DFT results

Co$_{2}$Cu$_{2}$Al intermetallic [I4/mmm] / GGA-PBEsol / softest optical mode frequency at q = 0 (negative if unstable) 170.9 cm-1
barium uranium copper oxide (Ba$_{2}$UCuO$_{6}$) [I4/m], (1 0 0) surface, 5.7 Å thick / CHGNet 0.3.0 (machine-learned potential) / surface energy γ 0.59 J m⁻²
YRhAu2 [P4/mmm], neutral Ar interstitial, 32-atom cell / HSE / near-Fermi-level density of states (DOS, window half-width ≈ 0.4 eV) 0.264 states/eV per atom
hafnium platinum antimonide (Hf$_{2}$Pt$_{9}$Sb) [P4/mmm], neutral vacant platinum site (site 2 of 4), periodic cell with 24 atoms / HSE / near-Fermi-level density of states (DOS, window half-width ≈ 0.4 eV) 0.282 states/eV per atom